[hybrid DFT (HSE06)] Ag3In2GaSe6 (C2), neutral Se vacancy (site 4 of 6), 24-atom cell: theoretical maximum bandgap in the neighbourhood of the Fermi energy = 1.643 eV, theoretical energy gap between occupied and unoccupied states = 1.643 eV
[DFT (r2SCAN)] TiRh₂Al (I4/mmm, No. 139), neutral point defect V_Rh, 32 atoms per supercell: maximum displacement of a host atom from its unrelaxed position = 0.093 Å
[DFT (PBEsol)] TiVAl2 (P4/mmm), neutral Al vacancy, 36-atom cell: density of states within about 0.4 eV of the Fermi energy = 0.835 states/eV per atom
[DFT (r2SCAN)] Zr₄ZnGaC₂(112̄0) surface (P6̄m2, No. 187), 8.2 Å thick layer: density of states within about 0.2 eV of the Fermi energy = 0.610 states/eV per atom